DFT results

## MgPt2Al, slab model of the (001) surface, roughly 10 angstroms thick, using the ordered phase's crystallographic axes, outermost magnesium atoms replaced by silver
optB88-vdW results
calculated Eg: 0.00 eV

## InGa3PSb3 [#160]
DFT-PBE results
volume: 29.0 A^3/atom

## ordered Ga0.5Al0.5Sb [#156], (11-20) surface plane, 8.7 Å thick film
DFT-PBEsol results
E_vac − E_CBM: 4.01 eV

## Ba2Sr2IrRhO8 [#38]
r²SCAN+rVV10 results
remark: doubtful: the cell and its end members may not have kept one structure
ΔE_mix vs. I4mm BaSrIrO4 and I4mm BaSrRhO4: -13.06 meV per atom

## Mo4S2Se3Te3 [#156], neutral vacancy on the Te sublattice (site 2 of 3), 36-atom supercell
DFT-HSE06 results
calculated largest gap near EF: 0.281 eV
calculated ε(lowest unoccupied) − ε(highest occupied): 0.281 eV

## ordered Ba0.5Sr0.5O [#166], (11-20) surface plane, 3.8 Å thick film
vdW-DF-cx results
remark: doubtful
calculated smallest direct gap: 2.631 eV

## HfPt2Se6 [P-3m1], neutral O interstitial, 36-atom cell
DFT-PBE results
density of states N(E) averaged over approximately EF ± 0.4 eV: 0.150 states/eV per atom

## CdO, (001) film, about 12 Å thick, with Sr for the outermost Cd
DFT-PBEsol results
E_vac − E_VBM: 2.88 eV